Calculated properties

r2SCAN+rVV10 run on Y2Ni2Sn in Immm finished: volume = 19.6 Å^3/atom
DFT-HSE06 run on monoclinic GaAlCu₄Ni₆ in C2/m finished: density of states N(E) averaged over approximately EF ± 0.4 eV = 0.268 states/eV per atom